Calculated properties

## BaPd3In (Imma)
r2SCAN results
number of electrons in occupied 5p states per In atom: 2.2
In 5p-band center vs. E_F (occupied states): -2.47 eV

## triclinic AuSe4S2Cl2 (P-1, no. 2)
r2SCAN+rVV10 results
number of electrons in occupied 3p states per Cl atom: 5.5
VBM-referenced center of mass of the occupied Cl 3p partial DOS: -3.05 eV

## rhombohedral NaScIn2F6 (R3m, no. 160)
r2SCAN results
number of electrons in occupied 3d states per Sc atom: 1.0
VBM-referenced center of mass of the occupied Sc 3d partial DOS: -4.80 eV
number of electrons in occupied 5s states per In atom: 1.8
VBM-referenced center of mass of the occupied In 5s partial DOS: -1.23 eV
number of electrons in occupied 5p states per In atom: 0.5
VBM-referenced center of mass of the occupied In 5p partial DOS: -3.63 eV

## monoclinic tridymite (SiO2) (Cc)
r2SCAN results
number of electrons in occupied 3p states per Si atom: 0.9
VBM-referenced center of mass of the occupied Si 3p partial DOS: -4.59 eV
number of electrons in occupied 2p states per O atom: 5.2
VBM-referenced center of mass of the occupied O 2p partial DOS: -2.71 eV

## monoclinic La4SiBiTe2 (P2/m, no. 10)
r2SCAN+rVV10 results
number of electrons in occupied 5d states per La atom: 2.0
number of electrons in occupied 4f states per La atom: 0.2
La 4f-band center vs. E_F (occupied states): -1.87 eV
number of electrons in occupied 3p states per Si atom: 3.1
Si 3p-band center vs. E_F (occupied states): -1.33 eV
number of electrons in occupied 6s states per Bi atom: 1.5

## YbNi2Ge (P63/mmc)
r2SCAN results
number of electrons in occupied 4s states per Ge atom: 1.3
Ge 4s-band center vs. E_F (occupied states): -9.68 eV
number of electrons in occupied 4p states per Ge atom: 3.2
Ge 4p-band center vs. E_F (occupied states): -3.74 eV

## rhombohedral Ca2PbNpO6 (R3, no. 146)
r2SCAN+U results
number of electrons in occupied 6s states per Pb atom: 1.8
VBM-referenced center of mass of the occupied Pb 6s partial DOS: -5.76 eV
number of electrons in occupied 6p states per Pb atom: 0.9
VBM-referenced center of mass of the occupied Pb 6p partial DOS: -3.30 eV
number of electrons in occupied 6d states per Np atom: 1.7
VBM-referenced center of mass of the occupied Np 6d partial DOS: -3.55 eV

## C14H12O8SZn (P2/c)
r2SCAN+rVV10 results
number of electrons in occupied 2p states per O atom: 4.9
VBM-referenced center of mass of the occupied O 2p partial DOS: -3.18 eV
number of electrons in occupied 3p states per S atom: 1.8
VBM-referenced center of mass of the occupied S 3p partial DOS: -6.62 eV